DFT results

Nb4WCr3N4 [Amm2], neutral missing niobium atom (site 2 of 3), relative to the pure elements, supercell of 24 atoms by LDA (remark: doubtful: it includes the strain energy of another functional's geometry) → ΔEf 3.73 eV
Sc2CoNiGa10 [P4/mmm], neutral missing gallium atom (next to 7 Ga, 2 Ni and 2 Sc), relative to the pure elements, supercell of 28 atoms by PBEsol → ΔEf 1.09 eV
HfRh2Al5 [I4/mmm], neutral Al interstitial, 40-atom cell, from the pure elements by MACE-MPA-0 (machine-learned potential) → ΔEf 1.78 eV
MgHfNi4 [F-43m], neutral Ni-on-Mg antisite, 24-atom cell, from the pure elements by r2SCAN → ΔEf 0.02 eV